Calculated properties

r²SCAN+D3(BJ) gives the (1 1 0) potassium hexafluorogermanate surface [No. 225] (11.6 Å film) a conduction band minimum below the vacuum level of 1.80 eV.
SCAN0 gives RaAlSiH [No. 156] an optical transition energy (median) of 4.263 eV.
HSE12s predicts that Mg substituting for Hf in monoclinic HfO2 [P21/c] (12.5% Mg) has a calculated widest DOS gap near the Fermi level E_F of 3.278 eV, a calculated energy separation between the highest filled and lowest empty states of 2.427 eV, a net spin magnetisation per cell of 2 μ_B and a largest local magnetic moment (spin contribution) of 0.856 μ_B. In the lab, undoped HfO2 (monoclinic, P21/c) shows a band gap of 6.0 eV (approximate).
r²SCAN+rVV10 gives a neutral H interstitial in Co6ZrSi4 [P-6m2] (33-atom cell) a DOS within ~0.4 eV of E_F of 0.584 states/eV per atom.
PBEsol+U predicts that copper(II) orthovanadate [No. 2] has a largest local magnetic moment (spin contribution) of 0.687 μ_B.
r2SCAN meta-GGA gives the (11-20) MgSc4C2S surface [No. 187] (5.0 Å film) a mean nearest-neighbour distance of 2.317 Å, a film thickness (nucleus to nucleus) of 4.005 Å and a shortest nearest-neighbor distance of 2.107 Å.
HSE12s predicts that the (1 1 0) TiW2 surface [No. 139] (11.1 Å film) has a DOS within ~0.2 eV of E_F of 0.702 states/eV per atom.
HSE06 hybrid DFT gives a neutral Cr-on-Mg antisite in Mg2Cr3GaS8 [No. 166] (28-atom cell) (remark: not the ground state) a calculated energy separation between the highest filled and lowest empty states of 0.000 eV, a net spin magnetisation per cell of 22 μ_B and a largest local magnetic moment (spin contribution) of 3.665 μ_B.
r2SCAN meta-GGA predicts that a neutral P vacancy in ScCu4P2 [No. 136] (28-atom cell, from the pure elements) has an energy of formation of 2.34 eV.
GGA-PBEsol predicts that the (11-20) Np2NSb surface [No. 166] (5.0 Å film) has a mean nearest-neighbour distance of 2.492 Å, a film thickness (nucleus to nucleus) of 3.770 Å and a shortest nearest-neighbor distance of 2.220 Å.
rev-vdW-DF2 predicts that BiSbSeTe2 [No. 10] has an average volume per atom of 31.9 Å^3/atom.
GGA-PBEsol gives the (1 1 0) Ir4CoAl5 surface [No. 123] (8.4 Å film) (remark: doubtful) a largest local magnetic moment (spin contribution) of 0.187 μ_B.
SevenNet-l3i5 (machine-learned potential) predicts that BaCoAuP [No. 129] has an average volume per atom of 21.8 Å^3/atom.
mBEEF gives NbFeP [No. 62] a calculated band-gap energy of 0.00 eV.
r²SCAN+SOC predicts that a neutral Cu-on-In antisite in Pd4Cu3In2 [No. 12] (36-atom cell) has a DOS within ~0.4 eV of E_F of 0.372 states/eV per atom.
r2SCAN meta-GGA gives a neutral Ne interstitial in Mg3Pt3In2 [No. 193] (32-atom cell) a greatest distance moved by any host atom of 0.204 Å.
MS-B86bl predicts that LaYPt2 [No. 38] (remark: doubtful: it includes the strain energy of another functional's geometry) has a heat of formation of -1.18 eV per atom.
HSE06 hybrid DFT gives BaSr2Y3Ag3In3 [No. 44] a calculated band-gap energy of 0.00 eV.
SCAN+rVV10 predicts that the (0001) Ag3In surface [No. 194] (9.5 Å film) has a work function of 4.56 eV.
HSE06 hybrid DFT predicts that ordered Mg0.5Hg0.25Zn0.25Se [No. 8] has an average volume per atom of 26.3 Å^3/atom.
GGA-PBEsol predicts that ordered CdPbP0.5As1.5 [No. 5] has a Debye temperature from elastic constants of 191.7 K.
r2SCAN meta-GGA predicts that Rh substituting for Nb (8-fold site) in Nb5Si3 [P63/mcm] (1 in 20) has an energy of substitution of 0.43 eV.
GGA-PBEsol predicts that the (11-20) Co2AgAl4 surface [No. 166] (7.0 Å film) has a mean nearest-neighbour distance of 2.429 Å, a film thickness (nucleus to nucleus) of 5.925 Å and a shortest nearest-neighbor distance of 2.323 Å.
SevenNet-0 (machine-learned potential) predicts that CsBi2F7 [No. 65] has a Voigt–Reuss–Hill shear modulus of 18.69 GPa, an E_Hill of 48.75 GPa, a Voigt-Reuss-Hill Poisson ratio ν_VRH of 0.304, a polycrystalline longitudinal elastic wave velocity v_l of 3.447 km/s, an isotropic aggregate V_S of 1.828 km/s and a Debye temperature from elastic constants of 222.9 K.
r2SCAN meta-GGA gives the (0 0 1) V11Mo surface [No. 71] (12.6 Å film) a mean nearest-neighbour distance of 2.516 Å, a film thickness (nucleus to nucleus) of 10.51 Å and a shortest nearest-neighbor distance of 2.466 Å.
GGA-PBEsol predicts that the (110) surface of BaSc4Al5 [P4/mmm] (9.8 Å film) has a calculated band-gap energy of 0.00 eV.
DFT-LDA predicts that Ni-site Au in ordered Ba0.5Ca0.5NiSi [No. 99] (1 in 8) has a DOS within ~0.4 eV of E_F of 0.691 states/eV per atom.
MACE-MPA-0 (machine-learned potential) predicts that Zr8GaCo3 [No. 89] has an average volume per atom of 19.0 Å^3/atom.
GGA-PBEsol gives O-site N (site 4 of 4) in MgMn4O8 [No. 5] (1 in 16) a cell parameter a of 9.523 Å, a unit-cell parameter b of 5.508 Å, a lattice parameter c of 6.307 Å, a mean dopant-site bond length (CN = 4) of 1.957 Å and a ΔV_atom/V_atom of -0.731 %.
WC predicts that a neutral As-on-Bi antisite in Sc4AsSb2Bi [No. 10] (32-atom cell, from the pure elements) (remark: doubtful: it includes the strain energy of another functional's geometry) has an energy of formation of -1.35 eV.
HSE06 hybrid DFT predicts that AlBN2 [No. 115] has a cell parameter a of 2.787 Å, a lattice parameter c of 8.190 Å, a ρ_calc of 3.437 g/cm3, a mean nearest-neighbour distance of 1.708 Å and a shortest nearest-neighbor distance of 1.635 Å.
r2SCAN meta-GGA predicts that the (100) surface of MnCo5Ga2 [I4/mmm] (8.0 Å film) has a work function of 4.81 eV.